Calculated properties

compound & space group & system & theory & remark & oxygen-17 hyperfine interaction tensor eigenvalue closest to zero [MHz] & ¹⁷O HFC principal value A$_{ii}$ (second largest in magnitude) [MHz] & ¹⁷O A-tensor eigenvalue of largest magnitude [MHz] & core spin-polarisation contribution to A$_{iso}$(¹⁷O) [MHz] \\
\hline
α-aluminum oxide & - & native O interstitial next to Y replacing Al, charge -1, spin 1/2, about C1 symmetry, nucleus: O with 2 Al at 1.85 Å, 1 O at 1.86 Å and 1 Y at 2.18 Å, part of the defect, 1.86 Å from the atom with the most spin & HSE06 & this charge is never the stable one & -28.7 & -29.2 & -256 & 63.2 \\
magnesium oxide & Fm$\bar{3}$m & Li replacing Mg, charge +1, spin 1, about Cs symmetry, nucleus: O with 5 Mg at 2.12 to 2.23 Å and 1 Li at 2.31 Å, with the most spin, mean of 2 alike & HSE06 & HSE06, which gave the structure, may spread the hole too far & 28.4 & 30.5 & -114 & 41.0 \\
monoclinic zirconium dioxide & - & Ge replacing Zr next to Al replacing Zr, charge 0, spin 1/2, about C1 symmetry, nucleus: O with 1 Al at 1.93 Å and 1 Zr at 2.21 Å, with the most spin & HSE06 & a lower, rearranged state exists & 70.8 & 71.6 & -300 & 106 \\
hafnia & Pca2$_1$ & interstitial H next to Ti replacing Hf, charge +2, spin 1/2, about C1 symmetry, nucleus: O with 3 Hf at 2.06 to 2.17 Å, 2.77 Å from the atom with the most spin & HSE06 & the electron may be partly the host's own & 0.23 & 0.41 & -12.4 & 3.46 \\
monoclinic gallium(III) oxide & - & Mg replacing Ga next to Fe replacing Ga, charge 0, spin 2, on the Ga site with 6 O at a mean 2.00 Å and the Ga site with 6 O at a mean 2.00 Å, about C1 symmetry, nucleus: O with 2 Ga at 1.83 to 1.84 Å and 1 Fe at 1.97 Å, 1.97 Å from the atom with the most spin & HSE06 & - & -18.8 & -22.9 & -30.2 & 4.24 \\
alpha-quartz germania & P3$_1$21 & N replacing O next to N replacing O, charge +1, spin 1/2, about C1 symmetry, nucleus: O with 2 Ge at 1.72 to 1.75 Å, 3.66 Å from the atom with the most spin & HSE06 & - & -2.44 & -2.54 & -7.50 & 1.14 \\
ordered Hf$_{0.5}$Zr$_{0.5}$O$_2$ & Pc & Ga replacing Hf next to F replacing O, polar orthorhombic phase, Hf and Zr in alternate (001) planes, charge +1, spin 1/2, on the O site with 2 Hf and 1 Zr at a mean 2.11 Å, about C1 symmetry, nucleus: O with 1 Hf at 2.05 Å and 2 Zr at 2.05 to 2.17 Å, 2.76 Å from the atom with the most spin & HSE06 & a lower, rearranged state exists & -1.99 & -2.10 & -19.0 & 4.48 \\
hexagonal lanthana & - & missing O atom next to Hf replacing La, charge -3, spin 1, on the O site with 4 La at a mean 2.39 Å, about Cs symmetry, nucleus: O with 1 Hf at 2.04 Å and 3 La at 2.43 to 2.61 Å, 2.61 Å from the atom with the most spin & HSE06 & the ground state is unsure & 0.23 & -2.21 & -6.86 & 2.40 \\